First-principles data

Q: What does HSE06-D3(BJ)//r²SCAN+rVV10 give for MoOCl4 adsorbed on a full inhibitor layer of butylphosphonic acid (bound by BuPO3H2 + OH* → PC4H10O3* + H2O; 3.4 per nm²) on a-SiO$_{2}$ with an OH site density of 4.1 sites/nm² (1.45 nm² cell) (remark: not checked against measurements; one patch of a glass that a learned potential made; the slab has a lower form)?
A: The molecular E$_{ads}$, negative for exothermic adsorption is -0.96 eV.